Calculations on the InAl3P4 (010) surface (space group Cm) (3.9 Å thick) with mBEEF yield an electron affinity (EA) of 3.70 eV.
Calculations on Ga2BP2As (space group I-4m2) with MACE-MPA-0 (machine-learned potential) yield a mean atomic volume of 18.1 A^3/atom.
Calculations on TaNbV10 (space group C2/m) with DFT-HSE06 yield a mean atomic volume of 14.0 A^3/atom.
With DFT-PBEsol, we obtain for the WMn2Si (110) surface (space group Fm-3m) (8.1 Å thick) a density of states within about 0.2 eV of the Fermi energy of 0.951 states/eV per atom, a spin polarization P close to the Fermi level of -31.67 % and a largest single-site spin moment (m_max) of 1.148 Bohr magnetons.
With DFT-PBEsol, we obtain for CdPbHg2Zn2S6 (space group P1) a formation energy per atom of -0.40 eV atom⁻¹.
Calculations on ZnCoTe2O6 (space group P21/c) with DFT-PBEsol yield an incompressibility of 112 GPa.
With r²SCAN+rVV10, we obtain for the MnTiF6 (001) surface (space group Fm-3m) (11.9 Å thick) an electron affinity (EA) of 5.00 eV.
With SCAN+rVV10, we obtain for the YbAuSb (10-10) surface (space group P63mc) (4.0 Å thick) (remark: doubtful: it includes the strain energy of another functional's geometry) an E_surf of 0.95 J m-2.
With DFT-HSE06, we obtain for the (100) surface of Cd4HgS4Te (space group Imm2) (8.5 Å film) a calculated electronic band gap of 1.63 eV.
With mBEEF, we obtain for Li4Mn2Br7Cl (space group Imm2) (middle one of the dopant pairs) a net spin magnetic moment per cell of 20 Bohr magnetons and a largest single-site spin moment (m_max) of 4.565 Bohr magnetons.
Calculations on Sn-site Pb (4-fold site) in La2Rh4GaSn3 (space group C222) (sublattice concentration 1/9) with BEEF-vdW (remark: doubtful: it includes the strain energy of another functional's geometry) yield an energy of substitution of 0.98 eV.
With r²SCAN+D3(BJ)+SOC, we obtain for the L12 Pt3In (111) surface (6.9 Å thick) a density of states within about 0.2 eV of the Fermi energy of 0.768 states/eV per atom.
With DFT-HSE06, we obtain for S substituting for P in In3AlP2Sb2 (space group Amm2) (12.5% S) a calculated maximum gap around the Fermi energy of 0.358 eV and a calculated energy gap between occupied and unoccupied states of 0.000 eV.
Calculations on HgCd2SSe2 (space group P1) with SG4 yield a mean atomic volume of 27.3 A^3/atom.
With DFT-PBEsol, we obtain for K4Y2Sb2Se7I (space group Cm) (long dopant–dopant distance) (remark: doubtful) an E(pair) − E(isolated defects) of -0.145 eV.
Calculations on the RhCo8 (100) surface (space group I4/mmm) (11.2 Å thick) with DFT-HSE06 yield a WF of 4.51 eV.
Calculations on N-site P (next to 3 Ti and 3 Zr) in ZrTiV2N4 (space group R-3m) (with 12.5% phosphorus) with DFT (LDA) yield a density of states within about 0.4 eV of the Fermi energy of 0.654 states/eV per atom.
With DFT (LDA), we obtain for a free-standing 2D crystal of N2S3Cl2 (space group P21) (3L) a calculated electronic band gap of 1.31 eV.
Calculations on Se-site S (3-fold site) in Pt4CuSe8 (space group R-3m) (sublattice concentration 1/16) with DFT-PBEsol yield an energy of substitution of -0.01 eV.
Calculations on the BaSI (010) surface (space group C2/m) (12.7 Å thick) with WC yield an electron affinity (EA) of 2.72 eV.
Calculations on the MgCd2ZnSe4 (11-20) surface (space group P3m1) (10.5 Å thick) with vdW-DF3-opt1 (remark: doubtful: it includes the strain energy of another functional's geometry) yield an E_surf of 0.41 J m-2.
Calculations on a neutral Cd vacancy (site 3 of 3) in Cd5S3Se2 (space group C2) (30 atoms per supercell) with DFT-r2SCAN yield an average outward displacement of the defect's nearest neighbors of -0.074 Å and a largest displacement of a host atom of 0.114 Å.
With DFT-r2SCAN, we obtain for the SrCaPdGa (010) surface (space group Amm2) (10.9 Å thick) a WF of 2.97 eV.
Calculations on Sn-site Ge in Ca3ZnAl3Sn2 (space group P31m) (sublattice concentration 1/12) with DFT-r2SCAN yield a cell parameter a of 7.317 Å, a c-axis lattice parameter of 4.470 Å, a mean distance between the dopant and its 9 nearest neighbours of 2.993 Å and a ΔV_atom/V_atom of -0.838 %.
With DFT-r2SCAN, we obtain for KNaLi2S2 (space group P4mm) a cell parameter a of 4.165 Å and a c-axis lattice parameter of 6.852 Å.
Calculations on BaAuZn2Ge (space group I4mm) with DFT-r2SCAN yield a cell parameter a of 4.444 Å and a c-axis lattice parameter of 11.14 Å.
Calculations on the C54 RuAl2 (001) surface (6.6 Å thick) with DFT-PBEsol yield an E_surf of 2.11 J m-2.
With DFT-r2SCAN, we obtain for Ag substituting for Au in L10 AuCu (space group P4/mmm) (6.25% Ag) a cell parameter a of 2.869 Å, a c-axis lattice parameter of 3.526 Å, a mean distance between the dopant and its 12 nearest neighbours of 2.751 Å and a ΔV_atom/V_atom of -0.117 %.
Calculations on beta-W with optB88-vdW yield a density of states within about 0.4 eV of the Fermi energy of 0.413 states/eV per atom.
With DFT-HSE06, we obtain for the (100) surface of LaPd6Te2 (space group I4mm) (4.1 Å film) (remark: doubtful: it includes the strain energy of another functional's geometry) an E_surf of 0.86 J m-2.
With HSEsol, we obtain for Ni-site Cu in CaNi2Zn3 (space group P6/mmm) (sublattice concentration 1/12) a density of states within about 0.4 eV of the Fermi energy of 0.362 states/eV per atom.
With DFT-PBEsol, we obtain for La4PdAg3 (space group P4/mmm) a calculated electronic band gap of 0.00 eV.